DFT results

crystal & symmetry & case & theory & remark & result \\
\hline
Lu3As2S & P-3m1 & - & revTPSS & doubtful: the cell may not be fully relaxed & cell volume per atom 19.3 Å3/atom \\
KNbO3 & Amm2 & +2.4% biaxial strain in the (001) plane, other dimensions held & r2SCAN meta-GGA & - & E_strain 16.49 meV per atom; average of the two in-plane principal stresses (tension taken as positive) 7.905 GPa \\